titanium iridium phosphide TiIr$_5$P [P4/mmm, No. 123]; HSE06; lowest Γ-point phonon frequency excluding acoustic modes (imaginary reported as negative) 108.5 cm-1
indium gallium aluminum phosphide In$_2$GaAl$_2$P$_5$ [I$\bar{4}$m2, No. 119]; PBEsol; static dielectric constant 12.4